Simulation summary

Q: What does r²SCAN+rVV10 give for a Si atom (bonded to O and 3 C) of intact adsorbed SiMe3(OMe) on bare RuAl(110) (coverage 1.00 per nm²) (remark: at best metastable, as a reacted form is lower)?
A: The bond length d(Si-O) is 1.70 Å, the min. Si-C bond distance is 1.86 Å, the d_max(Si–C) is 1.87 Å and the z coordinate relative to the highest non-hydrogen atom of the slab without adsorbate is 3.6 Å.

Task: estimate the r²SCAN+rVV10 result for a Si atom (in C3H9OSi; bonded to O and 2 C, and to O of the surface) of reacted SiMe3(OMe) (split into C3H9OSi (on Al and O) and CH3 (on Al)) on clean α-Al2O3(0001) (coverage 0.73 × 10¹⁴ cm⁻²) (remark: other products may be lower).
Answer: bond length d(Si-O) 1.76 Å, min. Si-C bond distance 1.85 Å, d_max(Si–C) 1.86 Å, silicon–oxygen bond distance to the surface 1.67 Å and z coordinate relative to the highest non-hydrogen atom of the slab without adsorbate 2.0 Å